Simulation summary

a-InGaZnO4, O atom (bonded to 1 In, 1 Ga and 1 Zn; 3.19 Å from the defect) at interstitial H (charge -1; as a hydroxyl; nearest metals Ga at 2.4 Å, Zn at 2.7 Å, In at 2.7 Å, Ga at 2.9 Å and Ga at 3.0 Å) by r2SCAN (remark: not checked against measurements; a learned potential made the glass; metals trap two of the electrons, and in HSE06 such forms are almost never as stable as charge +1; includes a lasting rearrangement of the glass; without the cell's charged background, about 0.2 eV higher per unit of positive charge; with the core hole its sign may differ) → initial-state O 1s binding-energy shift (relative to its element's mean in the defect-free film) -0.29 eV, initial-state O 1s binding-energy shift (relative to the same atom without the defect) 0.06 eV